Computed values

According to r2SCAN+rVV10, Ir (111) on top of HfO2 (111) (baddeleyite type) has a metal–substrate distance of 1.76 Å.

According to r2SCAN+rVV10 with HSE06 band edges, a cubic Ag (111) contact to rhombohedral CrI3 (0001) (remark: this method failed a lab check: a barrier's change between two metals on one substrate) has a Schottky barrier to the conduction band of 0.55 eV and a Schottky barrier to the valence band of 0.92 eV.

According to r2SCAN, a Sc contact to AlGaAs2 (001) has an interfacial energy of -2.66 J m-2.

According to r2SCAN+rVV10, Sn (100) on top of orthorhombic perovskite-structured LaScO3 (010) has a metal–substrate distance of 2.13 Å.